DFT results

We ran GW (G₀W₀@r2SCAN) on KTiON (I212121) and found that its computed E_gap is 4.1 eV.
We ran DD-RSH-CAM with spin-orbit coupling on rhombohedral As2Ba3CdMgSe2 (No. 160) and found that its computed E_gap is 1.9 eV.